First-principles data

At the r2SCAN level, the interstitial-substitutional B-S pair (S on the Cu site) in cubic Cu (copper) in Fm3̄m (108-site supercell) shows a pair separation r(B–S) for the most stable structure identified of 1.83 Å.